formula & space group & system & experiment & method & remark & result \\
\hline
ScInAl$_{2}$N$_{4}$ & #12 & +2% biaxial strain in the (001) plane & - & r²SCAN & - & V/N 10.4 Å^3/atom \\
HfNb2Al & P4/mmm & on the lattice of TaNb2Al & - & optB88-vdW & - & density of states N(E) averaged over approximately E$_{F}$ ± 0.2 eV 0.920 states/eV per atom; average Fermi velocity 3.201 10⁵ m/s \\
Ca$_{2}$Zn$_{3}$S$_{5}$ & #160 & - & - & r²SCAN & - & V/N 23.6 Å^3/atom \\
CaMn$_{2}$P$_{2}$ & #164 & +0.75% uniaxial strain along [0001] & - & r²SCAN & - & magnetization M 1.23 Bohr magnetons per atom \\
Ba$_{2}$PtCuSb$_{2}$ & #187 & - & - & mBEEF & - & V/N 29.4 Å^3/atom \\
InAl3Ga2N6 & Cm & +3% biaxial strain in the (001) plane & - & HSEsol & - & calculated band gap 3.22 eV \\
AlZr$_{3}$ & #187 & - & - & GGA-PBEsol & - & basal-plane ρλ 11.28 10⁻¹⁶ Ω m²; (ρλ)_c 13.62 10⁻¹⁶ Ω m² \\
Ca$_{2}$SnTe$_{3}$ & #71 & -2% uniaxial strain along [010] & - & r²SCAN & without LO-TO splitting & highest-frequency Γ mode without LO–TO splitting 189 cm⁻¹ \\
ZnGa$_{2}$SnN$_{4}$ & #82 & - & - & GGA-PBEsol & - & Θ$_{D}$ (elastic) 522.8 K \\
SrAu2InSn & Imm2 & - & - & HSE03 & - & lowest optical phonon frequency at Γ (imaginary shown as negative) 19.85 cm⁻¹ \\
Ba$_{2}$SrWO$_{6}$ & #225 & - & - & BEEF-vdW & - & lowest optical phonon frequency at Γ (imaginary shown as negative) -137.4 cm⁻¹ \\
spinel Si$_{3}$N$_{4}$ & - & - & - & r²SCAN & - & lowest optical phonon frequency at Γ (imaginary shown as negative) 319.3 cm⁻¹ \\
SnCSi$_{6}$ & #111 & - & - & HSE & - & enthalpy of formation 0.33 eV/atom \\
Ca$_{2}$WSeO$_{8}$ & #82 & - & - & PET-OMAD-S (machine-learned potential) & - & Voigt–Reuss–Hill shear modulus 36.84 GPa; E$_{Hill}$ 96.50 GPa; largest normal-mode wavenumber at the simulation cell's Brillouin-zone center 902.2 cm⁻¹; energy of mixing ΔE$_{mix}$ (reference states: CaWO$_{4}$ and CaSeO$_{4}$, both in space group I41/a) -2.906 meV/atom; Hill-averaged Poisson ratio 0.310; longitudinal acoustic velocity (polycrystalline average) 5.073 km/s \\
Ta$_{3}$Nb$_{5}$ & #123 & - & - & r2SCAN+D3(BJ)+SOC & - & enthalpy of formation 0.00 eV/atom \\
orthorhombic H1 Rh1 Se2 & No. 31 & at the lattice parameters of HRhS2 & - & r2SCAN+D3(BJ) & without LO-TO splitting & highest-frequency Γ mode without LO–TO splitting 2298 cm⁻¹ \\
Pt$_{5}$AlSi & #123 & - & - & r²SCAN & - & density of states N(E) averaged over approximately E$_{F}$ ± 0.2 eV 0.435 states/eV per atom \\
Ti$_{2}$PdZn & #139 & - & - & LDA (VWN)+SOC & - & density of states N(E) averaged over approximately E$_{F}$ ± 0.2 eV 1.098 states/eV per atom; average Fermi velocity 3.774 10⁵ m/s \\
CaLaCu$_{2}$As$_{2}$ & #164 & - & - & PET-OMat-S (machine-learned potential) & - & enthalpy of formation -0.87 eV/atom \\
2H-AgAlO$_{2}$ & - & - & a = 2.896, c = 12.219 Å (2H, single crystal, X-ray diffraction) & r²SCAN & - & unit-cell edge length a 2.879 Å; unit-cell parameter c 12.25 Å; ρ 6.298 g/cc; ⟨d$_{NN}$⟩ 1.965 Å; average distance between Ag and its 2 nearest neighbours 2.110 Å \\
SrCa$_{2}$Sb$_{2}$ & #164 & - & - & r²SCAN & - & harmonic average of the effective mass of holes over crystal directions 0.499 mₑ; Voigt–Reuss–Hill shear modulus 18.55 GPa; E$_{Hill}$ 46.85 GPa; stiffness matrix element C11 60.13 GPa; stiffness matrix element C12 26.70 GPa \\
Zr$_{2}$Ga & #140 & - & - & r2SCAN+SOC & - & density of states N(E) averaged over approximately E$_{F}$ ± 0.2 eV 0.921 states/eV per atom \\
LiNbRhIn & F-43m & - & - & GGA-PBEsol & - & effective mass of electrons 0.31 mₑ \\
ZrPt2 & I4/mmm & - & - & BLYP & - & V/N 18.8 Å^3/atom \\